Computed values

formula; space group; system; theory; remark; result
Rb2Ni2TeO6; C2/m; -; r2SCAN+U; without LO-TO splitting; top optical phonon 643 cm-1
Sr4PtO6; R-3c; p-type conduction; r2SCAN+SOC; The holes are so heavy that they may hop rather than move in bands, which the calculation assumes; "Seebeck coefficient at 900 K (doping 1e+18 per cm³) 811 μV/K; Seebeck coefficient at 900 K (doping 1e+19 per cm³) 613 μV/K; Seebeck coefficient at 900 K (doping 1e+20 per cm³) 414 μV/K; Seebeck coefficient at 900 K (doping 1e+21 per cm³) 212 μV/K"
WRh3; P6_3/mmc; -; r2SCAN; -; "mean phonon frequency (W) 135 cm-1; mean phonon frequency (Rh) 186 cm-1"
Sc2O3; R-3c; CB electrons; HSE06+SOC; -; "highest power factor over relaxation time (300 K) 41 ×10¹⁰ W/(m K² s); highest power factor over relaxation time (600 K) 70 ×10¹⁰ W/(m K² s); highest power factor over relaxation time (900 K) 81 ×10¹⁰ W/(m K² s)"
V5O12; C2; -; r2SCAN+U; -; volume 13.9 Å³/atom
LiP; P2_1/c; -; HSE06+SOC; -; undoped conductivity over relaxation time (900 K) 0.00090 ×10¹⁸ per Ω m s
TiS3; P2_1/m; -; r2SCAN and r2SCAN+rVV10; -; "electronic permittivity 9.71; ionic permittivity 3.79; refractive index 3.12; birefringence 1.048; reflectance below the gap 0.264; electronic polarisability 13.2 Å³ per formula unit"
LiLa(CO3)2; C2/c; -; r2SCAN; -; static permittivity 9.3
K2NaGaP2; Ibam; -; r2SCAN+rVV10; -; calculated band gap 1.82 eV
RuO2; P4_2/mnm; -; r2SCAN; -; "mean linear thermal expansion (1000 K) 6.6 ppm/K; mean linear thermal expansion (1300 K) 6.7 ppm/K"
K3B6O10Cl; R3m; temperature: 600 K; r2SCAN; -; "lattice thermal conductivity (a) 1.4 W/(m K); lattice thermal conductivity (b) 1.4 W/(m K); lattice thermal conductivity (c) 1.2 W/(m K)"
Gd3FeAlS7; P63; at 300 K; r2SCAN; -; "median free path (heat carriers) 12 nm; median speed (heat carriers) 2.4 km/s; median lifetime (heat carriers) 3.9 ps"
GaNbO4; P2/c; holes; r2SCAN+SOC; -; "Seebeck coefficient at 900 K (doping 1e+18 per cm³) 878 μV/K; Seebeck coefficient at 900 K (doping 1e+19 per cm³) 680 μV/K; Seebeck coefficient at 900 K (doping 1e+20 per cm³) 481 μV/K; Seebeck coefficient at 900 K (doping 1e+21 per cm³) 284 μV/K"
LaBiCu2O2Se2; P4mm; -; r2SCAN; -; "electron Frohlich coupling 0.827; electron polaron binding 23 meV; electron polaron mass 0.23 m_e; hole Frohlich coupling 2.23; hole polaron binding 64 meV; hole polaron mass 2.3 m_e"
MnOF; P41212; at 600 K; r2SCAN+U; -; "lattice thermal conductivity within one 100 nm grain (a) 4.2 W/(m K); lattice thermal conductivity within one 100 nm grain (b) 4.2 W/(m K); lattice thermal conductivity within one 100 nm grain (c) 5.8 W/(m K)"
GaAlN2; P3m1; p-type conduction; r2SCAN+SOC; -; "highest power factor over relaxation time (300 K) 13 ×10¹⁰ W/(m K² s); highest power factor over relaxation time (600 K) 41 ×10¹⁰ W/(m K² s); highest power factor over relaxation time (900 K) 67 ×10¹⁰ W/(m K² s)"
ZnGa4As4S; R3m; p-type conduction; HSE06+SOC; -; "highest power factor over relaxation time (300 K) 3.0 ×10¹⁰ W/(m K² s); highest power factor over relaxation time (600 K) 8.8 ×10¹⁰ W/(m K² s); highest power factor over relaxation time (900 K) 18 ×10¹⁰ W/(m K² s)"
Li3SmBi2; P-3m1; electrons; HSE06; -; "Seebeck coefficient at 600 K (doping 1e+18 per cm³) -5 μV/K; Seebeck coefficient at 600 K (doping 1e+19 per cm³) -28 μV/K; Seebeck coefficient at 600 K (doping 1e+20 per cm³) -138 μV/K; Seebeck coefficient at 600 K (doping 1e+21 per cm³) -83 μV/K"
CuPdO2; Pmna; temperature: 600 K; r2SCAN; -; "lattice thermal conductivity within one 100 nm grain (a) 14 W/(m K); lattice thermal conductivity within one 100 nm grain (b) 14 W/(m K); lattice thermal conductivity within one 100 nm grain (c) 16 W/(m K)"
hexagonal YGaO3; P6_3cm; temperature: 300 K; r2SCAN; -; "lattice thermal conductivity 11 W/(m K); isotopically pure lattice thermal conductivity 11 W/(m K); lattice thermal conductivity in 100 nm grains 5.8 W/(m K); lattice thermal diffusivity 4.3 mm²/s; isochoric heat capacity 2.63 MJ/(m³ K); heat capacity weighted anharmonic linewidth percent of frequency 2.8"
Ag3(PF6)F2; C222; -; r2SCAN and r2SCAN+rVV10; -; "refractive indices for light polarised (along a) 1.583; refractive indices for light polarised (along b) 1.574; refractive indices for light polarised (along c) 1.594"
NbSe2Br2; C2/m; at 300 K; r2SCAN+rVV10; -; "median speed (heat carriers along the best direction) 2.1 km/s; median lifetime (heat carriers along the best direction) 18 ps"
Gd3TaO7; Pnma; -; r2SCAN; -; sizes of spin moments (with spin-orbit coupling, Gd) 6.83 μB
CaGaB3O7; Cmme; CB electrons; HSE06+SOC; -; "Seebeck coefficient at 900 K (doping 1e+18 per cm³) -570 μV/K; Seebeck coefficient at 900 K (doping 1e+19 per cm³) -373 μV/K; Seebeck coefficient at 900 K (doping 1e+20 per cm³) -186 μV/K"
half-Heusler DyNiBi; -; -; r2SCAN; -; "mean phonon frequency (Dy) 112 cm-1; mean phonon frequency (Ni) 153 cm-1; mean phonon frequency (Bi) 101 cm-1"
Nb3Ir; Pm-3n; -; r2SCAN; -; "resistivity rise at 300 K 0.37 % per K; resistivity at 77 K 4.3 μΩ cm; resistivity of 8nm wire along best of three axes at 300 K 43 μΩ cm; current weighted mean free path at 300 K 5.4 nm; Drude lifetime at 300 K 9.4 fs; electronic thermal conductivity by Wiedemann Franz at 300 K 24 W/(m K)"
BiIn3S4; Cc; -; r2SCAN+rVV10; -; "energy above hull 118 meV/atom; cohesive energy 3.39 eV/atom; density 5.57 g/cm³; formation energy with spin-orbit coupling -0.532 eV/atom"
Sr2Zr3O8; C2/m; at 600 K; r2SCAN; -; "lattice thermal conductivity 3.3 W/(m K); isotopically pure lattice thermal conductivity 3.3 W/(m K); lattice thermal conductivity in 100 nm grains 2.5 W/(m K); lattice thermal diffusivity 1.3 mm²/s; isochoric heat capacity 2.52 MJ/(m³ K); heat capacity weighted anharmonic linewidth percent of frequency 4.8"
Ba4Bi2O9; P-1; holes; r2SCAN+SOC; "The undoped crystal's own electrons and holes change the coefficient by 10 μV/K or more up to 10¹⁸ per cm³ at 900 K, and the second set's often at heavier doping and lower temperature too. Those values hang on the gap, and on giving electrons and holes the same relaxation time. r2SCAN usually makes a gap too narrow. HSE06 gives these bands a gap of 2.25 eV; The holes are so heavy that they may hop rather than move in bands, which the calculation assumes"; "Seebeck coefficient at 300 K (doping 1e+18 per cm³) 702 μV/K; Seebeck coefficient at 300 K (doping 1e+19 per cm³) 503 μV/K; Seebeck coefficient at 300 K (doping 1e+20 per cm³) 304 μV/K; Seebeck coefficient at 300 K (doping 1e+21 per cm³) 95 μV/K"
Sr2Sb2O2Se3; C2/m; p-type conduction; HSE06+SOC; -; "Seebeck coefficient at 900 K (doping 1e+18 per cm³) 585 μV/K; Seebeck coefficient at 900 K (doping 1e+19 per cm³) 395 μV/K; Seebeck coefficient at 900 K (doping 1e+20 per cm³) 215 μV/K; Seebeck coefficient at 900 K (doping 1e+21 per cm³) 82 μV/K"
NaAlGe; P4/nmm; -; r2SCAN; In frozen waves, with the same functional and other k-points, the mode nearest to the one at 65 cm⁻¹ lies at 75, so that frequency is doubtful; "percent change of axes for 1 percent of volume (a) 0.27; percent change of axes for 1 percent of volume (c) 0.47"
NaLi2AsO4; Pmn2_1; -; r2SCAN; -; highest polar longitudinal frequency 898 cm-1